Simulation summary

Compound & Symmetry & Method & Formation energy [eV per atom] \\
\hline
ordered Ca₂Cu₂Te₀.₅S₀.₅Se₂ & #2 & r2SCAN & -1.3 \\